Simulation summary

When the first transition state in the aqueous cleavage of the Mo-N bond of MoO2(OH)-NHMoO2OH (a cluster model of the oxidised surface of a nitride of Mo) by H3PO4 (3 further explicit waters, etchant at 1 mol/L, a path on which the metal first binds the new group; at this point: Mo-O forms) is calculated with B3LYP-D4/C-PCM, the Mo–N distance to the leaving group is 2.216 Å, the absolute value of the imaginary frequency is 36 cm^-1, the molybdenum–oxygen separation along the forming bond is 3.032 Å and the angle between the forming bond and the leaving-group bond is 97 deg.